Calculated properties

Si53C5N7H35 glass (ρ = 2.178 g/cm³); r²SCAN+rVV10 (remark: a learned potential made the glass); Young's modulus: 90.5 GPa; mean coordination: 3.90; mean bond length: 2.210 Å; formation energy: 0.0110 eV/atom; pressure: 4.1 GPa
Si40N55H5 glass (ρ = 2.577 g/cm³); r²SCAN+rVV10 (remark: a learned potential made the glass); Young's modulus: 208 GPa; mean coordination: 3.64; mean bond length: 1.818 Å; formation energy: -0.987 eV/atom; pressure: -10 GPa
Si45N19H36 glass (ρ = 2.043 g/cm³); r²SCAN+rVV10 (remark: a learned potential made the glass); Young's modulus: 73.7 GPa; mean bond length: 2.021 Å; formation energy: -0.254 eV/atom; pressure: 1.2 GPa
Si61C39 glass (ρ = 2.637 g/cm³); r²SCAN+rVV10 (remark: a learned potential made the glass); Young's modulus: 217 GPa; mean bond length: 2.031 Å; formation energy: 0.227 eV/atom; pressure: -6.0 GPa
Si23B42N12H23 glass (ρ = 1.703 g/cm³); r²SCAN+rVV10 (remark: a learned potential made the glass); Young's modulus: 77.5 GPa; mean coordination: 4.51; mean bond length: 1.875 Å; formation energy: -0.105 eV/atom; pressure: -1.5 GPa
Si69N9H22 glass (ρ = 2.004 g/cm³); r²SCAN+rVV10 (remark: a learned potential made the glass); Young's modulus: 78.8 GPa; mean coordination: 3.85; mean bond length: 2.264 Å; formation energy: 0.0564 eV/atom; pressure: -1.6 GPa
amorphous C40Si38N22 at 2.234 g/cm³; r²SCAN+rVV10 (remark: a learned potential made the glass); Young's modulus: 157 GPa; mean coordination: 3.36; mean bond length: 1.785 Å; formation energy: 0.0214 eV/atom; pressure: -5.1 GPa
Si81N14O5 glass (ρ = 2.511 g/cm³); r²SCAN+rVV10 (remark: a learned potential made the glass); Young's modulus: 136 GPa; mean coordination: 3.75; mean bond length: 2.184 Å; formation energy: -0.226 eV/atom; pressure: 1.1 GPa
amorphous Si at 2.075 g/cm³; r²SCAN+rVV10 (remark: a learned potential made the glass); Young's modulus: 102 GPa; mean coordination: 3.94; mean bond length: 2.394 Å; formation energy: 0.293 eV/atom; pressure: -3.9 GPa
Si15B80N5 glass (ρ = 1.943 g/cm³); r²SCAN+rVV10 (remark: a learned potential made the glass); Young's modulus: 163 GPa; mean coordination: 5.14; mean bond length: 1.848 Å; formation energy: 0.270 eV/atom; pressure: -5.4 GPa
B55N23H22 glass (ρ = 2.413 g/cm³); r²SCAN+rVV10 (remark: a learned potential made the glass); Young's modulus: 327 GPa; mean coordination: 4.57; mean bond length: 1.655 Å; formation energy: -0.341 eV/atom; pressure: 9.3 GPa
Si19C75N6 glass (ρ = 2.153 g/cm³); r²SCAN+rVV10 (remark: a learned potential made the glass); Young's modulus: 183 GPa; mean coordination: 3.23; mean bond length: 1.641 Å; formation energy: 0.431 eV/atom; pressure: -3.8 GPa